Calculated properties

- rhombohedral Sb (space group No. 166), substitutional Ge atom (Ge_Sb), 3.12% Ge: vdW-DF-cx (remark: doubtful) density of electronic states g(E) within roughly 0.4 eV on either side of the Fermi level 0.202 states/eV per atom